Simulation summary

r2SCAN+U run on rhombohedral InUCl6 (indium uranium chloride) (space group No. 148) finished: energy separation to the next valence band of the same spin = 0.00 eV
r2SCAN+rVV10 run on monoclinic BaMnSiSe4 (space group No. 11) finished: energy separation to the next valence band of the same spin = 0.08 eV
r2SCAN+U run on orthorhombic strontium cobaltate (space group No. 33) finished: energy separation to the next valence band of the same spin = 0.01 eV
r2SCAN+U run on orthorhombic MnSc2UO8 (manganese scandium uranium oxide) (space group No. 65) finished: energy separation to the next valence band of the same spin = 0.09 eV
DFT (r2SCAN) run on Hg2PdNpO6 (space group C2/m) finished: energy separation to the next valence band of the same spin = 0.00 eV
r2SCAN+U run on tetragonal InGeWO6 (space group No. 102) finished: energy separation to the next valence band of the same spin = 0.95 eV
r2SCAN+rVV10 run on monoclinic LiTlPuCl5 (lithium thallium plutonium chloride) (space group No. 15) finished: energy separation to the next valence band of the same spin = 0.00 eV, depth of the opposite-spin valence-band top below the VBM = 1.77 eV
r2SCAN+U run on cubic Li6CoBr8 (lithium cobalt bromide) (space group No. 225) finished: energy separation to the next valence band of the same spin = 0.12 eV
r2SCAN+rVV10 run on triclinic C26H36CoN2O14 (space group No. 2) finished: energy separation to the next valence band of the same spin = 0.04 eV, depth of the opposite-spin valence-band top below the VBM = 0.83 eV
r2SCAN+U run on tetragonal MgGaVO4 (magnesium gallium vanadium oxide) (space group No. 76) finished: energy separation to the next valence band of the same spin = 0.00 eV
DFT (r2SCAN) run on tetragonal NaCr2PaO8 (sodium chromium protactinium oxide) (space group No. 119) finished: energy separation to the next valence band of the same spin = 0.00 eV
r2SCAN+U run on orthorhombic LiNiPaO4 (lithium nickel protactinium oxide) (space group No. 74) finished: energy separation to the next valence band of the same spin = 0.00 eV